Computed values

crystal & space group & system & theory & remark & result \\
\hline
Pb3C2Ge & P3m1 & - & r2SCAN meta-GGA & - & DOS within ~0.4 eV of EF 0.218 states/eV per atom \\
CdI2-type PtO2 & - & isolated sheet, 4 layers & PBE+D3(BJ) & - & ionization potential 6.90 eV \\
(11-20) ferroelectric LiNbO3 surface & - & 5.1 Å film & GGA-PBEsol & - & ionization potential 6.56 eV \\
ordered GaTe0.5Se0.5 & - & neutral gallium-on-selenium antisite in a sheet, 36-atom cell & GGA-PBE & doubtful & work function φ 4.86 eV \\
(010) ordered Hf0.8Zr0.2N surface & Immm & 4.5 Å film & r2SCAN meta-GGA & - & work function φ 2.83 eV \\
GaN & - & (10-10) slab, about 8 Å thick, with B for the outermost Ga & PBE0@PBE & - & calculated lowest direct bandgap 4.029 eV \\
TiWGa6 & C2/m & (010) surface, 3.8 Å film & GGA-PBE & - & work function φ 4.00 eV \\
Ti2CN & R-3m & oxygen substitutional on carbon, 25% O & DFT-LDA & - & DOS within ~0.4 eV of EF 0.326 states/eV per atom \\
W4Ag & I4/mmm & - & MACE-MPA-0 (machine-learned potential) & - & formation energy from the elements 0.44 eV/atom \\
CaAg & Cmcm & Ga substituting for Ag, 1 in 12 & GGA-PBE & - & DOS within ~0.4 eV of EF 0.594 states/eV per atom \\
(100) ordered Ge0.5Si0.5O2 surface & Pmn2_1 & 8.3 Å film & GGA-PBE & - & electron affinity 5.67 eV \\
cubic PdSe2 & - & - & optB88-vdW & - & DOS within ~0.4 eV of EF 0.563 states/eV per atom \\
(001) B1 CsCl surface & - & 3.5 Å film & r2SCAN+D3(BJ) & doubtful: it includes the strain energy of another functional's geometry & specific surface energy 0.15 J/m2 \\
hcp Ir & P6_3/mmc & - & r2SCAN meta-GGA & - & DOS within ~0.2 eV of EF 1.156 states/eV per atom \\
Hf2ZrS3Se3 & P3m1 & bromine substitutional on sulfur (site 3 of 3), 1 in 12 & DFT-LDA & doubtful: it includes the strain energy of another functional's geometry & energy of substitution 0.06 eV \\
ordered W0.5Mo0.5Se1.5Te0.5 & P3m1 & neutral selenium-on-tungsten antisite (next to 6 Se), 36-atom cell, from the pure elements & PET-OMat-S+D3(BJ) (machine-learned potential) & - & formation enthalpy 3.89 eV \\